Calculated properties

Crystal & System & Functional & Shortest adsorbate-surface Ir-Ir bond length [Å] & Shortest interfacial C–Ir bond, adsorbate C to surface Ir [Å] & r$_{max}$(C–C), adsorbate-internal bonds [Å] & d$_{max}$(Ir-O) within the adsorbate [Å] & d$_{max}$(C-O) within the adsorbate [Å] & Ir–C bond length in the adsorbate [Å] \\
\hline
Ir(acac)(CO)2 adsorbed on Ir(111) precovered with 5.6 CO per nm² & 1.61 nm² cell, acac: acetylacetonate & rev-vdW-DF2 & 2.63 & 1.95 & 1.50 & 2.04 & 1.29 & 2.07 \\